Calculated properties

| formula | symmetry | case | theory | computed smallest direct gap [eV] |
|---|---|---|---|---|
| HgSbTeI | Cm | (010) surface, 8.5 Å film | HSE06 hybrid DFT | 1.637 |
| BiGaSe3 | P21/m | (010) surface, 3.9 Å film | HSE06 hybrid DFT | 2.955 |
| LaSeO$_3$F | P2$_1$/m, no. 11 | - | HSE06 hybrid DFT | 5.922 |
| Pd$_2$Se$_3$ | Cmcm, no. 63 | free-standing 2D crystal, 1 layer | TASK | 0.869 |
| Pt$_3$SSe$_2$Te$_3$ | Cm, no. 8 | free-standing 2D crystal, 1 layer | HSE06 hybrid DFT | 1.608 |
| Cd$_2$GeSe$_4$(101) | I-42m, no. 121 | 10.5 Å film | GGA-PBEsol | 1.752 |
| La$_2$GeI$_2$ | R-3m, no. 166 | - | r²SCAN+D3(BJ) | 0.631 |
| Cd$_3$Zn$_2$S$_2$Te$_3$(100) | Imm2, no. 44 | 4.3 Å film | r²SCAN+rVV10 | 1.651 |